r²SCAN+rVV10 predicts that tetrakis(dimethylamido)hafnium adsorbed on bare RuO2(110) (1.18 nm² cell) (remark: r2SCAN+rVV10's magnetism here may be an artefact) has a shortest distance from the molecule's Hf to the surface's O of 2.08 Å, a shortest distance from the molecule's N to the surface's Ru of 2.15 Å, a maximum relative elongation of the molecule's Hf–N bonds on adsorption of 18 % and a Q_Bader(adsorbate) of 1.17 e.
r²SCAN+rVV10 gives (cyclopentadienyl)tris(dimethylamido)hafnium adsorbed on Mo(110) + (2×1)-O(3-fold hollow) at θ = 1/2 (1.12 nm² supercell) (remark: crowded by its periodic images) a shortest distance from the molecule's Hf to the surface's O of 2.19 Å, a shortest distance from the molecule's N to the surface's Mo of 2.33 Å, a shortest distance from the molecule's Hf to the surface's Mo of 3.33 Å, a maximum relative elongation of the molecule's Hf–N bonds on adsorption of 12 % and a Q_Bader(adsorbate) of 0.27 e.